First-principles data

Formula; Space group; Case; Method; Bader charge of Zr (mean over 4 atoms 3.5 Å from the defect's centre) [e]; Bader charge of O (mean over 2 atoms 3.6 Å from the defect's centre) [e]; Bader charge of Zr (one atom 4.0 Å from the defect's centre) [e]; Bader charge of O (one atom 4.5 Å from the defect's centre) [e]; Bader charge of Zr (one atom 5.4 Å from the defect's centre) [e]
monoclinic ZrO₂; P2₁/c, No. 14; point defect Cd_{Zr}, charge 0; r²SCAN; 2.66; -1.30; 2.64; -0.75; 2.67